First-principles data

Co substituting for Si at the coincidence interface of B20 CoSi(001) with N-terminated TiN(111), TiN strained 1.5% and -2.4% to fit a 6:15 surface-cell match at 0°, antisite density one per 1.15 nm² by DFT (r2SCAN) (remark: not checked against measurements; an idealized interface, with no sites tried inside the TiN; the host has moments that may be an artifact; the interface was relaxed in a higher electronic state) -> free-surface segregation energy from a substitutional site in bulk CoSi (negative if bound) (antisite atom on the TiN fracture surface) -0.22 eV